Compound  Symmetry  Functional  Average volume per atom [A^3/atom]
BaFe<sub>2</sub>Si<sub>2</sub>O<sub>8</sub>  P-3, #147  PBEsol  15.4
Sr<sub>2</sub>Pt<sub>3</sub>O<sub>8</sub>  R-3m, #166  PBE  14.7